Calculated properties

Formula & Symmetry & Functional & Remark & Calculated bandgap energy [eV] \\
\hline
CsNaVSe$_3$ & Cmcm & HSE06 hybrid DFT & - & 1.50 \\
BaTmNpO$_6$ & P$\bar{3}$1c & HSE06 hybrid DFT & 4f levels left out & 3.19 \\
PmSmHo$_2$N$_4$ & P2/m & HSE06 hybrid DFT & 4f levels left out & 0.71 \\
Au$_3$In & Pmmn & HSE06 hybrid DFT & - & 0.00 \\
TmCuSi & P6$_3$/mmc & HSE06 hybrid DFT & 4f levels left out & 0.00 \\
Tl$_2$ReO$_2$F$_4$ & C2/m & HSE06 hybrid DFT & - & 3.22 \\
Na$_3$In$_3$TeS$_8$ & R$\bar{3}$m & HSE06 hybrid DFT & - & 1.87 \\
elpasolite (K$_2$NaAlF$_6$) & - & HSE06 hybrid DFT & - & 9.51 \\
Nb5GaP2 & I4/mcm & r2SCAN meta-GGA & - & 0.00 \\
TlHgGaF$_6$ & P312 & HSE06 hybrid DFT & - & 3.89 \\
K$_3$HBr$_2$ & P$\bar{3}$m1 & HSE06 hybrid DFT & - & 4.60 \\
NaTl$_2$AgF$_8$ & I$\bar{4}$m2 & HSE06 hybrid DFT & - & 1.05 \\